Calculated properties

compound  symmetry  system  theory  electron affinity [eV]
CsCaBr3(100)  Cmcm, no. 63  6.4 Å thick  r²SCAN  1.24